HSE06 ΔSCF on r2SCAN+rVV10 geometries run on low-cristobalite SiO2 (101) facet carrying trimethylsilyloxy groups at 2.4/nm² and OH at 2.4/nm², C atom (in C2H4O; bonded to 3 H and C) of reacted MeCHO (turned into C3H7O (with CH3 from the slab, on Si)), coverage 0.61 per nm² (remark: not checked against measurements; one of several forms of this termination; other products may be lower) finished: core-level C 1s binding-energy shift (relative to C bonded to 3 H and C in gaseous MeCHO) = -1.55 eV